Simulation summary

formula; system; method; remark; result
clean (110) surface of tungsten; ethanol adsorbed, surface cell area 1.13 nm², p = 10 Pa; transition-state theory on rev-vdW-DF2//r2SCAN+rVV10; this method missed its lab check on desorption; log10 θ_eq of the intact molecule at 250 °C, neglecting reactions -3.5
clean (0001) surface of ruthenium; benzenethiol adsorbed, surface cell area 1.01 nm², p = 10 Pa; transition-state theory on optB88-vdW//r2SCAN+rVV10; not checked against measurements; log10 θ_eq of the intact molecule at 250 °C, neglecting reactions 0.0
amorphous SiO2 with 4.1 OH per nm²; "MoOF4 adsorbed on a full inhibitor layer of acetic acid (bound by AcOH + OH* → C2H3O2* + H2O; 3.4 per nm²), 1.45 nm² cell, gas at 10 Pa"; transition-state theory on optB88-vdW//r2SCAN+rVV10; "not checked against measurements; one patch of a glass that a learned potential made; the slab has a lower form; with estimated vibrations"; log10 θ_eq of the intact molecule at 400 °C, neglecting reactions -5.7
amorphous Si3N4 surface with 4.3 NH2 nm⁻² and 4.3 NH nm⁻²; "tricarbonyl(trimethylenemethane)ruthenium adsorbed on a full inhibitor layer of hexafluoroacetylacetone (enol) (bound by Hhfac + NH2* → C5HO2F6* + NH3; 1.7 per nm²), less one molecule per cell,, surface cell area 1.16 nm², p = 10 Pa"; transition-state theory on r2SCAN+rVV10; "not checked against measurements; one patch of a glass that a learned potential made; the slab has a lower form; with estimated vibrations"; log10 θ_eq of the intact molecule at 250 °C, neglecting reactions -7.0